First-principles data

r²SCAN gives CrPd12Ag3 (space group P4/mmm) a volume of 15 Å³/atom.
r²SCAN predicts that YSc2Ga4 (space group I4/mmm) has a field gradient Vzz (Y) of 10.2 ×10²¹ V/m², a field gradient's asymmetry (Y) of 0.00, a field gradient Vzz (Sc) of -0.51 ×10²¹ V/m², a field gradient's asymmetry (Sc) of 0.00, a quadrupole coupling size (Sc) of 2.69 MHz and a highest NQR line (Sc) of 0.576 MHz.
r²SCAN gives La2AgZn (space group P4/mmm) a formation energy of -0.3 eV/atom.
r²SCAN gives ZrAu2Zn (space group Pmmn) an interband ε2 (0.5 eV) of 33, an interband ε2 (0.75 eV) of 33, an interband ε2 (1 eV) of 30, an interband ε2 (1.25 eV) of 25, an interband ε2 (1.5 eV) of 24 and an interband ε2 (2 eV) of 15.